| compound | space group | case | functional | surface energy [J/m²] |
|---|---|---|---|---|
| (001)-oriented BiPt2RbFr3Sb3 surface | Pm, monoclinic | - | r2SCAN+rVV10 | 0.25 |
| Fe3B4 | Immm | (101) surface | r2SCAN | 2.00 |